Calculated properties

Within HSE, Ca₂F₂O₂ (space group P6₃/mmc) is found to have a calculated minimum direct band gap of 5.93 eV.
Within HSE, orthorhombic CrF₆Li₃ is found to have a calculated minimum direct band gap of 6.10 eV and a density of 3.08 g/cm3.
Within r²SCAN, Na3Li3Fe2F12 (space group Ia-3d) is found to have a calculated minimum direct band gap of 2.91 eV.
Within HSE, LiAg3Si2O6 (space group Pc) is found to have a calculated minimum direct band gap of 2.66 eV.
LiAgInAlSe4 (space group I-4) was studied in HSE06+D3, where its calculated minimum direct band gap equals 2.50 eV, its density equals 4.92 g/cm3 and its formation energy ΔE_cp relative to the most competing phases equals -3 meV atom⁻¹.
Experimentally, SiC (cubic, F-43m) has a smallest direct gap of 6.0 eV (300 K). 2H-silicon carbide (space group P6₃mc) was studied in HSE, where its calculated minimum direct band gap equals 5.07 eV.
BaSrW2O2N4 (space group Pc) was studied in r2SCANh, where its calculated minimum direct band gap equals 1.93 eV, its calculated band gap with SOC equals 1.90 eV, its density equals 8.24 g/cm3 and its formation energy ΔE_cp relative to the most competing phases equals 22 meV atom⁻¹.
AgCdHgInS₄ (space group I-4) was studied in HSE, where its calculated minimum direct band gap equals 1.30 eV.